DFT results

| Formula | System | Method | Remark | Electron affinity [eV] |
|---|---|---|---|---|
| arsenic(III) oxide | sheet | PBEsol+D3(BJ) | - | 2.30 |
| ScSnSbSe₄ | sheet | PBEsol | doubtful | 4.05 |